Computed values

Crystal & Case & Functional & Remark & Result \\
\hline
aqueous-phase oxidation by the HO$_{2}$⁻ anion of the Si–H bond in SiGe modeled as a Si(GeH$_{3}$)$_{3}$–H cluster & reactants plus 3 explicit H2O, etchant conc. 1 M, multistep oxidative route & PBE0-D3(BJ)/SMD//B3LYP-D4 & this method missed its lab check & overall free-energy barrier ΔG‡ (25 °C, largest climb from the reactants or any earlier minimum) 79.2 kJ mol⁻¹; common logarithm of the transition-state theory (TST) rate per bond per second in 1 molar etchant at 25 °C -1.1 \\
the aqueous oxidation of the Ge-Ge bond of GeHF2-GeH3 (a cluster model of germanium) by HO2⁻ & 3 further explicit waters, etchant at 1 mol/L, multistep oxidation & ωB97M-V/SMD//B3LYP-D4 & this method missed its lab check; probably too high, as this functional overestimates saddles with a long O-O bond; ωB97M-V's barriers for Ge and SiGe are far above those from measured etch rates & Gibbs free energy barrier at 25 °C (largest rise from the reactants or any preceding minimum, including off-path minima) 99.3 kJ mol⁻¹; common logarithm of the transition-state theory (TST) rate per bond per second in 1 molar etchant at 25 °C -4.6; log_10 of the second-order transition-state theory rate constant per bond in M⁻¹ s⁻¹ (25 °C, dilute limit) 2.2 \\